{"formula": "KCoSnO4", "sg": "P2/m", "xc": "r2SCAN+U", "volumetric mass density [g cm⁻³]": 4.72, "formation energy ΔEcp relative to the most competing phases [meV/atom]": 22}
{"formula": "NaFePO4", "sg": "Cmcm", "xc": "DFT (PBE)", "highest magnetic moment on any atom [μB]": 3.26, "magnetization [T]": 0.00, "energy of the lowest non-ferromagnetic order relative to the ferromagnetic state [meV per magnetic atom]": -11}